Simulation summary

When a pair made of P on a lattice site and Sb on a lattice site (P(Ge)–Sb(Ge)) in Ge-I (net spin moment: 1 μB for charge +1, 0 μB for charge 0) is calculated with HSE06 (remark: one charge is never the lowest (negative U); it has rearranged away from the named sites; the pair isn't bound at some charges; one vibration describes it poorly; such values missed their lab check), the accepting-mode phonon energy ħΩ for charge state +1, along the +1/0 configuration coordinate is 17 meV and the accepting-mode phonon energy ħΩ for charge state 0, along the +1/0 configuration coordinate is 19 meV.
When a vacancy of Hf next to interstitial H in monoclinic HfO2 (space group P21/c) (net spin 0 μB at charge +1 and 1 μB at charge 0, in a metastable form at charge 0) is calculated with r²SCAN (remark: one vibration describes it poorly; such values missed their lab check), the accepting-mode phonon energy ħΩ for charge state +1, along the +1/0 configuration coordinate is 49 meV, the Huang–Rhys factor in charge state 0, starting from the geometry of charge state +1 is 130 and the accepting-mode phonon energy ħΩ for charge state 0, along the +1/0 configuration coordinate is 26 meV.
When a Be dopant on a Zr site (Be(Zr)) in baddeleyite (ZrO₂) (net spin moment: 1 μB for charge -1, 0 μB for charge -2) is calculated with DD-r2SCAN (remark: it has rearranged away from the named sites; one charge is never the lowest (negative U); such values missed their lab check), the accepting-mode phonon energy ħΩ for charge state -1, along the -1/-2 configuration coordinate is 37 meV, the reorganisation energy λ for q = -2, starting at the q = -1 equilibrium geometry is 1.50 eV, the Huang–Rhys factor in charge state -2, starting from the geometry of charge state -1 is 33, the accepting-mode phonon energy ħΩ for charge state -2, along the -1/-2 configuration coordinate is 42 meV and the emission linewidth at 0 K for electron capture by the -1 charge state is 0.65 eV.
We ran DD-r2SCAN on a Sc dopant on a Ge site (Sc(Ge)) in rutile GeO₂ (net spin moment: 1 μB for charge 0, 0 μB for charge -1) (remark: such values missed their lab check) and found that its accepting-mode phonon energy ħΩ for charge state 0, along the 0/-1 configuration coordinate is 40 meV, its reorganisation energy λ for q = -1, starting at the q = 0 equilibrium geometry is 1.47 eV, its Huang–Rhys factor in charge state -1, starting from the geometry of charge state 0 is 29, its accepting-mode phonon energy ħΩ for charge state -1, along the 0/-1 configuration coordinate is 45 meV and its emission linewidth at 0 K for electron capture by the 0 charge state is 0.66 eV.
We ran HSE06 on a Zn vacancy (V(Zn)) in zinc-blende ZnTe (net spin moment: 1 μB for charge -1, 0 μB for charge -2) (remark: such values missed their lab check) and found that its accepting-mode phonon energy ħΩ for charge state -1, along the -1/-2 configuration coordinate is 8 meV, its reorganisation energy λ for q = -2, starting at the q = -1 equilibrium geometry is 0.15 eV, its Huang–Rhys factor in charge state -2, starting from the geometry of charge state -1 is 13, its accepting-mode phonon energy ħΩ for charge state -2, along the -1/-2 configuration coordinate is 10 meV and its emission linewidth at 0 K for electron capture by the -1 charge state is 0.12 eV.
When a Mg dopant on a Sn site (Mg(Sn)) in cassiterite (SnO₂) (net spin moment: 3 μB for charge +1, 2 μB for charge 0) is calculated with DD-r2SCAN (remark: the same atoms are lower as another defect; the spin is unsure; such values missed their lab check), the accepting-mode phonon energy ħΩ for charge state +1, along the +1/0 configuration coordinate is 32 meV, the reorganisation energy λ for q = 0, starting at the q = +1 equilibrium geometry is 1.25 eV, the Huang–Rhys factor in charge state 0, starting from the geometry of charge state +1 is 30, the accepting-mode phonon energy ħΩ for charge state 0, along the +1/0 configuration coordinate is 36 meV and the emission linewidth at 0 K for electron capture by the +1 charge state is 0.52 eV.
When a pair made of a C dopant on an As site and an As vacancy (C(As)–V(As)) in zinc-blende GaAs (space group F4̄3m) (net spin moment: 1 μB for charge +1, 0 μB for charge 0) is calculated with HISS (remark: one charge is never the lowest (negative U); one vibration describes it poorly; such values missed their lab check), the accepting-mode phonon energy ħΩ for charge state +1, along the +1/0 configuration coordinate is 10 meV, the Huang–Rhys factor in charge state 0, starting from the geometry of charge state +1 is 55, the accepting-mode phonon energy ħΩ for charge state 0, along the +1/0 configuration coordinate is 12 meV and the emission linewidth at 0 K for electron capture by the +1 charge state is 0.13 eV.
We ran DD-r2SCAN on F on O's site next to Li on Zn's site in InGaZnO4 (space group P2/m) (with its cations ordered, on the O site with 3 In + 1 Zn neighbours at a mean 2.12 Å, net spin 2 μB at charge +2 and 1 μB at charge +1) (remark: such values missed their lab check) and found that its accepting-mode phonon energy ħΩ for charge state +2, along the +2/+1 configuration coordinate is 30 meV, its reorganisation energy λ for q = +1, starting at the q = +2 equilibrium geometry is 1.35 eV, its Huang–Rhys factor in charge state +1, starting from the geometry of charge state +2 is 36, its accepting-mode phonon energy ħΩ for charge state +1, along the +2/+1 configuration coordinate is 34 meV and its emission linewidth at 0 K for electron capture by the +2 charge state is 0.55 eV.
When Mg on Hf's site next to a vacancy of O in HfZrO4 (space group Pc) (on the O site with 2 Hf + 1 Zr neighbours at a mean 2.11 Å, net spin 1 μB at charge +1 and 0 μB at charge 0) is calculated with DD-r2SCAN (remark: one charge is never the lowest (negative U); such values missed their lab check), the accepting-mode phonon energy ħΩ for charge state +1, along the +1/0 configuration coordinate is 34 meV, the reorganisation energy λ for q = 0, starting at the q = +1 equilibrium geometry is 1.47 eV, the Huang–Rhys factor in charge state 0, starting from the geometry of charge state +1 is 35, the accepting-mode phonon energy ħΩ for charge state 0, along the +1/0 configuration coordinate is 38 meV and the emission linewidth at 0 K for electron capture by the +1 charge state is 0.59 eV.
When a vacancy of Cd in zinc-blende CdTe (space group F-43m) (net spin 0 μB at charge 0 and 1 μB at charge -1) is calculated with DD-r2SCAN (remark: one charge is never the lowest (negative U); one vibration describes it poorly; such values missed their lab check), the accepting-mode phonon energy ħΩ for charge state 0, along the 0/-1 configuration coordinate is 16 meV, the Huang–Rhys factor in charge state -1, starting from the geometry of charge state 0 is 110 and the accepting-mode phonon energy ħΩ for charge state -1, along the 0/-1 configuration coordinate is 14 meV.
We ran HISS on a La vacancy (V(La)) in rhombohedral AlLaO₃ (space group R3̄c) (net spin moment: 3 μB for charge 0, 2 μB for charge -1) (remark: the spin is unsure; such values missed their lab check) and found that its accepting-mode phonon energy ħΩ for charge state 0, along the 0/-1 configuration coordinate is 29 meV, its reorganisation energy λ for q = -1, starting at the q = 0 equilibrium geometry is 1.53 eV, its Huang–Rhys factor in charge state -1, starting from the geometry of charge state 0 is 42, its accepting-mode phonon energy ħΩ for charge state -1, along the 0/-1 configuration coordinate is 32 meV and its emission linewidth at 0 K for electron capture by the 0 charge state is 0.58 eV.
We ran HSE06 on a pair made of a Li dopant on a Ga site and a Sc dopant on a Ga site (Li(Ga)–Sc(Ga)) in wurtzite GaN (net spin moment: 3 μB for charge +1, 2 μB for charge 0) (remark: the same atoms are lower as another defect; the spin is unsure; such values missed their lab check) and found that its accepting-mode phonon energy ħΩ for charge state +1, along the +1/0 configuration coordinate is 32 meV, its reorganisation energy λ for q = 0, starting at the q = +1 equilibrium geometry is 0.61 eV, its Huang–Rhys factor in charge state 0, starting from the geometry of charge state +1 is 14 and its accepting-mode phonon energy ħΩ for charge state 0, along the +1/0 configuration coordinate is 39 meV.
We ran HSE06 on an Al dopant on a Si site (Al(Si)) in ZrSiO₄ (space group I4₁/amd) (net spin moment: 1 μB for charge 0, 0 μB for charge -1) (remark: the same atoms are lower as another defect; such values missed their lab check) and found that its accepting-mode phonon energy ħΩ for charge state 0, along the 0/-1 configuration coordinate is 35 meV, its reorganisation energy λ for q = -1, starting at the q = 0 equilibrium geometry is 1.35 eV, its Huang–Rhys factor in charge state -1, starting from the geometry of charge state 0 is 28, its accepting-mode phonon energy ħΩ for charge state -1, along the 0/-1 configuration coordinate is 42 meV and its emission linewidth at 0 K for electron capture by the 0 charge state is 0.63 eV.
We ran r²SCAN on a Tc dopant on a Mg site (Tc(Mg)) in periclase (MgO) (net spin moment: 2 μB for charge +3, 3 μB for charge +2) (remark: one charge would lose its carrier to a band; such values missed their lab check) and found that its accepting-mode phonon energy ħΩ for charge state +3, along the +3/+2 configuration coordinate is 72 meV, its reorganisation energy λ for q = +2, starting at the q = +3 equilibrium geometry is 1.02 eV, its Huang–Rhys factor in charge state +2, starting from the geometry of charge state +3 is 13, its accepting-mode phonon energy ħΩ for charge state +2, along the +3/+2 configuration coordinate is 74 meV and its emission linewidth at 0 K for electron capture by the +3 charge state is 0.69 eV.
When As on Se's site in zinc-blende ZnSe (space group F-43m) (net spin 0 μB at charge +1 and 1 μB at charge 0) is calculated with r²SCAN (remark: one vibration describes it poorly; one charge would lose its carrier to a band; such values missed their lab check), the accepting-mode phonon energy ħΩ for charge state +1, along the +1/0 configuration coordinate is 17 meV, the Huang–Rhys factor in charge state 0, starting from the geometry of charge state +1 is 120 and the accepting-mode phonon energy ħΩ for charge state 0, along the +1/0 configuration coordinate is 19 meV.
We ran r²SCAN on a native O interstitial (Oᵢ) in bixbyite Y₂O₃ (net spin moment: 1 μB for charge -1, 0 μB for charge -2) (remark: one charge is never the lowest (negative U); such values missed their lab check) and found that its accepting-mode phonon energy ħΩ for charge state -1, along the -1/-2 configuration coordinate is 28 meV, its reorganisation energy λ for q = -2, starting at the q = -1 equilibrium geometry is 1.43 eV, its Huang–Rhys factor in charge state -2, starting from the geometry of charge state -1 is 37, its accepting-mode phonon energy ħΩ for charge state -2, along the -1/-2 configuration coordinate is 34 meV and its emission linewidth at 0 K for electron capture by the -1 charge state is 0.61 eV.
When O on F's site in CaF2 (space group Fm-3m) (net spin 1 μB at charge 0 and 0 μB at charge -1) is calculated with HSE06 (remark: such values missed their lab check), the accepting-mode phonon energy ħΩ for charge state 0, along the 0/-1 configuration coordinate is 34 meV, the reorganisation energy λ for q = -1, starting at the q = 0 equilibrium geometry is 2.03 eV, the Huang–Rhys factor in charge state -1, starting from the geometry of charge state 0 is 48, the accepting-mode phonon energy ħΩ for charge state -1, along the 0/-1 configuration coordinate is 38 meV and the emission linewidth at 0 K for electron capture by the 0 charge state is 0.69 eV.
We ran HSE06 on a Na dopant on an In site (Na(In)) in bixbyite In₂O₃ (space group Ia3̄) (6-fold O-coordinated In site, mean distance 2.19 Å, total magnetic moment 1 μB for q = +1 and 0 μB for q = 0) (remark: the same atoms are lower as another defect; such values missed their lab check) and found that its accepting-mode phonon energy ħΩ for charge state +1, along the +1/0 configuration coordinate is 25 meV, its reorganisation energy λ for q = 0, starting at the q = +1 equilibrium geometry is 1.16 eV, its Huang–Rhys factor in charge state 0, starting from the geometry of charge state +1 is 31, its accepting-mode phonon energy ħΩ for charge state 0, along the +1/0 configuration coordinate is 34 meV and its emission linewidth at 0 K for electron capture by the +1 charge state is 0.50 eV.
When interstitial H in cubic BAs (space group F-43m) (net spin 1 μB at charge 0 and 0 μB at charge -1, in a metastable form at charge 0) is calculated with r²SCAN (remark: such values missed their lab check), the accepting-mode phonon energy ħΩ for charge state 0, along the 0/-1 configuration coordinate is 27 meV, the reorganisation energy λ for q = -1, starting at the q = 0 equilibrium geometry is 0.40 eV, the Huang–Rhys factor in charge state -1, starting from the geometry of charge state 0 is 12, the accepting-mode phonon energy ħΩ for charge state -1, along the 0/-1 configuration coordinate is 34 meV and the emission linewidth at 0 K for electron capture by the 0 charge state is 0.26 eV.
We ran DD-r2SCAN on a Cu dopant on a Ti site (Cu(Ti)) in rutile TiO₂ (space group P4₂/mnm) (net spin moment: 3 μB for charge 0, 2 μB for charge -1) (remark: the same atoms are lower as another defect; depends on the cell's size; such values missed their lab check) and found that its accepting-mode phonon energy ħΩ for charge state 0, along the 0/-1 configuration coordinate is 30 meV, its reorganisation energy λ for q = -1, starting at the q = 0 equilibrium geometry is 1.17 eV, its Huang–Rhys factor in charge state -1, starting from the geometry of charge state 0 is 32, its accepting-mode phonon energy ħΩ for charge state -1, along the 0/-1 configuration coordinate is 32 meV and its emission linewidth at 0 K for electron capture by the 0 charge state is 0.49 eV.